Compound	Symmetry	Case	Method	Result	expt.
tetragonal TlReO4	-	-	r2SCAN, of the electrons alone, at long wavelengths	refractive index (RI) 1.886; optical birefringence 0.025	-
TlF-I	-	-	rev-vdW-DF2	calculated density 8.48 g/cm³	TlF (orthorhombic, Pbcm): density = 8.36 g/cm³
Sr1 Tl3	Pm-3m	-	PBEsol, at 300 K with vibrations	V(300 K) from PBEsol including phonons 29.89 Å³ per atom	-
LaCuP	P63/mmc	-	r2SCAN+rVV10	Cu EFG Vzz 4.79 10²¹ V/m²; EFG asymmetry parameter η at Cu 0.00; ⁶³Cu nuclear quadrupole resonance frequency 12.74 MHz; magnitude of the electric quadrupole coupling constant of the ⁶³Cu nucleus 25.48 MHz	-
Ge1 Hf1 Pt1	Pnma	-	r2SCAN meta-GGA	average volume per atom 17 Å³ per atom	-
GdFe2H6	F-43m	-	r2SCAN meta-GGA	average volume per atom 8 Å³ per atom	-
Cs1 O2 Sb1	Pma2	-	r2SCAN+rVV10	calculated density 4.95 g/cm³; decomposition energy (negative if stable) 39 meV per atom; cohesive energy 3.96 eV per atom	-
Na1 O2 Tl1	R-3m	-	HSE06 hybrid DFT	computed direct gap Eg^dir 1.95 eV	-
TlSmS2	R-3m	carriers: both	a thermal average over PBEsol's bands (fitted to HSE06's)	electron conductivity effective mass (HSE06) 1.302 m0; valence-band conductivity effective mass based on HSE06 bands 0.335 m0	-
Ba1 Sn2	P-3m1	-	r2SCAN+rVV10	formation enthalpy -0.7 eV per atom	-
Al2 Cs1 Ge3 Si1 Te2	Amm2	-	r2SCAN meta-GGA	calculated density 4.42 g/cm³; cohesive energy 3.53 eV per atom; DOS at the Fermi level 0.22 per eV per atom	-
Al2CF2	P-3m1	-	the Bethe-Salpeter equation (on r2SCAN's bands)	S1 exciton binding energy (BSE) 0.367 eV; E(S1) − E(T1) 14.3 meV	-